We ran DFT-LDA on CuIn4AlTe8 [P-42m] and found that its lowest optical phonon at the zone centre (negative if imaginary) is 32.85 cm⁻¹.